First-principles data

Q: What does r²SCAN+rVV10 give for hexagonal SnCdTe$_{2}$ (space group P6$_{3}$mc)?
A: The ρ is 5.524 g/cc, the average nearest-neighbor distance is 2.836 Å, the a-axis lattice constant is 4.429 Å and the avg. distance from Cd to its 4 NNs is 2.780 Å.

Q: What does DFT (PBEsol) give for tetragonal CaBrCl (calcium bromide chloride) (space group P$\bar{4}$2$_{1}$m) (SL with (m, n) = (2, 2))?
A: The ρ is 2.841 g/cc, the average nearest-neighbor distance is 2.752 Å, the a-axis lattice constant is 6.541 Å, the lattice constant c is 8.493 Å, the avg. distance from Br to its 3 NNs is 2.852 Å and the avg. distance from Cl to its 3 NNs is 2.749 Å.

Task: estimate the DFT (r2SCAN) result for Cu4SnGeS2Te4 (space group Pmn21) (2 + 2 superlattice).
Answer: ρ 5.718 g/cc, average nearest-neighbor distance 2.405 Å, a-axis lattice constant 4.218 Å, cell parameter along the b axis 24.84 Å, lattice constant c 5.655 Å and avg. distance from Ge to its 4 NNs 2.535 Å

Task: estimate the DFT (r2SCAN) result for rhombohedral AuCO$_{3}$ (space group R$\bar{3}$c).
Answer: ρ 7.260 g/cc, average nearest-neighbor distance 1.498 Å, a-axis lattice constant 4.988 Å, lattice constant c 16.37 Å and avg. distance from Au to its 6 NNs 2.319 Å

Q: What does hybrid DFT (HSE06) give for CuPt-ordered Al$_{0.5}$Ga$_{0.5}$As (space group R3m)?
A: The ρ is 4.474 g/cc, the average nearest-neighbor distance is 2.457 Å, the a-axis lattice constant is 4.015 Å, the lattice constant c is 19.66 Å and the avg. distance from Al to its 4 NNs is 2.456 Å.

Q: What does DFT (r2SCAN) give for tetragonal Mo$_{6}$AlPt (space group P$\bar{4}$m2) (SL with (m, n) = (2, 2))?
A: The ρ is 10.77 g/cc, the average nearest-neighbor distance is 2.540 Å, the a-axis lattice constant is 4.971 Å, the lattice constant c is 9.957 Å, the avg. distance from Al to its 12 NNs is 2.772 Å and the avg. distance from Pt to its 12 NNs is 2.789 Å.

Task: estimate the DFT (r2SCAN) result for PtSiGe (space group P4/nmm) (1 + 1 superlattice).
Answer: ρ 9.595 g/cc, average nearest-neighbor distance 2.525 Å, a-axis lattice constant 4.134 Å, lattice constant c 5.991 Å, avg. distance from Si to its 4 NNs 2.465 Å and avg. distance from Ge to its 4 NNs 2.647 Å

Q: What does DFT (r2SCAN) give for rhombohedral InBiSe$_{2}$ (space group R$\bar{3}$m)?
A: The ρ is 6.968 g/cc, the average nearest-neighbor distance is 3.026 Å, the a-axis lattice constant is 4.281 Å, the lattice constant c is 21.71 Å and the avg. distance from Se to its 6 NNs is 3.064 Å.

Task: estimate the DFT (r2SCAN) result for Ir4GaSn2Pb (space group P-6m2) (2 + 2 superlattice).
Answer: ρ 13.88 g/cc, average nearest-neighbor distance 2.655 Å, a-axis lattice constant 3.957 Å, lattice constant c 22.64 Å, avg. distance from Pb to its 6 NNs 2.739 Å and avg. distance from Ga to its 6 NNs 2.620 Å

Task: estimate the DFT (r2SCAN) result for monoclinic HfZrTiN (space group Cm) (SL with (m, n) = (2, 2)).
Answer: ρ 8.391 g/cc, average nearest-neighbor distance 2.186 Å, a-axis lattice constant 16.31 Å, cell parameter along the b axis 3.172 Å, lattice constant c 10.15 Å and conventional unit cell angle β 90.04 °

Q: What does DFT (r2SCAN) give for hexagonal TiAlB$_{4}$ (space group P6/mmm) (SL with (m, n) = (1, 1))?
A: The ρ is 3.840 g/cc, the average nearest-neighbor distance is 1.947 Å, the a-axis lattice constant is 2.990 Å, the lattice constant c is 6.598 Å, the avg. distance from Ti to its 12 NNs is 2.406 Å and the avg. distance from Al to its 12 NNs is 2.369 Å.

Q: What does DFT (PBEsol) give for orthorhombic Fe$_{2}$CoPdNi$_{4}$ (space group Pmma) (SL with (m, n) = (2, 2))?
A: The ρ is 9.487 g/cc, the average nearest-neighbor distance is 2.449 Å, the a-axis lattice constant is 5.015 Å, the cell parameter along the b axis is 3.564 Å, the lattice constant c is 10.02 Å and the avg. distance from Pd to its 12 NNs is 2.542 Å.

Task: estimate the DFT (PBEsol) result for Li2AgAuP4 (space group P1) (1 + 1 superlattice).
Answer: ρ 5.387 g/cc, average nearest-neighbor distance 2.338 Å, a-axis lattice constant 5.362 Å, cell parameter along the b axis 5.644 Å, lattice constant c 5.667 Å and avg. distance from Au to its 2 NNs 2.379 Å

Task: estimate the DFT (r2SCAN) result for tetragonal ZrNbAl (space group P4/nmm).
Answer: ρ 6.022 g/cc, average nearest-neighbor distance 2.800 Å, a-axis lattice constant 3.880 Å, lattice constant c 7.733 Å and avg. distance from Al to its 9 NNs 2.837 Å

Task: estimate the DFT (r2SCAN) result for tetragonal TaMoRh$_{2}$ (space group P4/mmm) (SL with (m, n) = (1, 1)).
Answer: ρ 13.27 g/cc, average nearest-neighbor distance 2.750 Å, a-axis lattice constant 2.789 Å, lattice constant c 7.765 Å, avg. distance from Ta to its 12 NNs 2.795 Å and avg. distance from Mo to its 12 NNs 2.754 Å

Q: What does r²SCAN+rVV10 give for MnPtS4 (space group C2/m)?
A: The ρ is 5.568 g/cc, the average nearest-neighbor distance is 2.359 Å, the a-axis lattice constant is 12.42 Å, the cell parameter along the b axis is 3.463 Å, the lattice constant c is 5.958 Å and the conventional unit cell angle β is 118.3 °.

Q: What does DFT (r2SCAN) give for BaPdAgBiSb (space group Pma2) (2 + 2 superlattice)?
A: The ρ is 8.465 g/cc, the average nearest-neighbor distance is 2.931 Å, the a-axis lattice constant is 6.897 Å, the cell parameter along the b axis is 11.23 Å, the lattice constant c is 6.909 Å and the avg. distance from Sb to its 4 NNs is 2.751 Å.

Q: What does DFT (r2SCAN) give for orthorhombic Ni$_{3}$HgAlGa (space group Pmmm) (SL with (m, n) = (1, 1))?
A: The ρ is 10.09 g/cc, the average nearest-neighbor distance is 2.502 Å, the a-axis lattice constant is 2.935 Å, the cell parameter along the b axis is 5.753 Å, the lattice constant c is 9.225 Å and the avg. distance from Al to its 8 NNs is 2.463 Å.

Q: What does rev-vdW-DF2 give for trigonal HfVSe$_{4}$ (space group P$\bar{3}$m1) (SL with (m, n) = (2, 2))?
A: The ρ is 6.769 g/cc, the average nearest-neighbor distance is 2.591 Å, the a-axis lattice constant is 3.587 Å, the lattice constant c is 24.01 Å, the avg. distance from Hf to its 6 NNs is 2.647 Å and the avg. distance from V to its 6 NNs is 2.536 Å.

Task: estimate the DFT (r2SCAN) result for orthorhombic ordered Ba$_{0.5}$Ca$_{0.5}$Mg$_{2}$Sb$_{2}$ (space group Cmmm) (SL with (m, n) = (1, 1)).
Answer: ρ 4.268 g/cc, average nearest-neighbor distance 3.033 Å, a-axis lattice constant 6.364 Å, cell parameter along the b axis 14.67 Å, lattice constant c 6.348 Å and avg. distance from Ba to its 8 NNs 3.695 Å

Task: estimate the DFT (r2SCAN) result for TaPd2Ni (space group I4/mmm).
Answer: ρ 13.18 g/cc, average nearest-neighbor distance 2.687 Å, a-axis lattice constant 3.800 Å, lattice constant c 7.896 Å and avg. distance from Pd to its 12 NNs 2.722 Å

Task: estimate the DFT (r2SCAN) result for hexagonal Hf$_{3}$Zr$_{3}$GeBi$_{2}$ (space group P$\bar{6}$) (SL with (m, n) = (1, 1)).
Answer: ρ 10.66 g/cc, average nearest-neighbor distance 2.844 Å, a-axis lattice constant 7.877 Å, lattice constant c 3.768 Å, avg. distance from Zr to its 8 NNs 3.023 Å and avg. distance from Hf to its 8 NNs 3.102 Å

Q: What does DFT (r2SCAN) give for orthorhombic ordered Ru$_{2}$Si$_{0.5}$Ge$_{0.5}$ (space group Pmc2$_{1}$) (SL with (m, n) = (1, 1))?
A: The ρ is 10.45 g/cc, the average nearest-neighbor distance is 2.464 Å, the a-axis lattice constant is 4.053 Å, the cell parameter along the b axis is 7.453 Å, the lattice constant c is 5.312 Å and the avg. distance from Si to its 10 NNs is 2.595 Å.

Task: estimate the DFT (r2SCAN) result for hexagonal Zr$_{2}$PdAuGa$_{2}$ (space group P$\bar{6}$m2) (SL with (m, n) = (1, 1)).
Answer: ρ 9.824 g/cc, average nearest-neighbor distance 2.712 Å, a-axis lattice constant 4.484 Å, lattice constant c 6.071 Å, avg. distance from Pd to its 11 NNs 2.884 Å and avg. distance from Au to its 11 NNs 2.905 Å

Task: estimate the hybrid DFT (HSE06) result for monoclinic Ag$_{2}$ScAlO$_{4}$ (space group P2/c) (SL with (m, n) = (2, 2)).
Answer: ρ 5.901 g/cc, average nearest-neighbor distance 1.993 Å, a-axis lattice constant 6.386 Å, cell parameter along the b axis 6.132 Å, lattice constant c 5.256 Å and conventional unit cell angle β 105.9 °

Q: What does hybrid DFT (HSE06) give for tetragonal KBrF (space group I4/mmm)?
A: The ρ is 3.100 g/cc, the average nearest-neighbor distance is 2.494 Å, the a-axis lattice constant is 3.883 Å, the lattice constant c is 19.61 Å and the avg. distance from K to its 5 NNs is 2.728 Å.

Q: What does DFT (r2SCAN) give for rhombohedral Sc$_{4}$Au$_{2}$ZnAl (space group R$\bar{3}$m)?
A: The ρ is 7.191 g/cc, the average nearest-neighbor distance is 2.882 Å, the a-axis lattice constant is 4.774 Å, the lattice constant c is 23.38 Å and the avg. distance from Au to its 14 NNs is 3.119 Å.

Task: estimate the DFT (r2SCAN) result for HfNiGe (space group P-6m2).
Answer: ρ 11.27 g/cc, average nearest-neighbor distance 2.505 Å, a-axis lattice constant 4.050 Å, lattice constant c 3.214 Å and avg. distance from Hf to its 14 NNs 2.891 Å

Q: What does hybrid DFT (HSE06) give for tetragonal Al$_{2}$SSe$_{2}$ (space group I4$_{1}$md)?
A: The ρ is 2.957 g/cc, the average nearest-neighbor distance is 2.286 Å, the a-axis lattice constant is 6.975 Å, the lattice constant c is 11.26 Å and the avg. distance from Al to its 4 NNs is 2.376 Å.

Q: What does DFT (PBEsol) give for Y2Co4SiGe (space group Amm2) (1 + 1 superlattice)?
A: The ρ is 7.007 g/cc, the average nearest-neighbor distance is 2.413 Å, the a-axis lattice constant is 3.807 Å, the cell parameter along the b axis is 3.885 Å, the lattice constant c is 16.48 Å and the avg. distance from Si to its 5 NNs is 2.266 Å.

Task: estimate the DFT (r2SCAN) result for ZrTiNi2Pd2 (space group Cmmm) (1 + 1 superlattice).
Answer: ρ 8.701 g/cc, average nearest-neighbor distance 2.656 Å, a-axis lattice constant 4.655 Å, cell parameter along the b axis 8.438 Å, lattice constant c 4.560 Å and avg. distance from Ni to its 10 NNs 2.725 Å

Q: What does DFT (r2SCAN) give for trigonal PdPt$_{2}$NiSi$_{2}$ (space group P3m1)?
A: The ρ is 11.88 g/cc, the average nearest-neighbor distance is 2.392 Å, the a-axis lattice constant is 3.906 Å, the lattice constant c is 6.470 Å and the avg. distance from Si to its 7 NNs is 2.410 Å.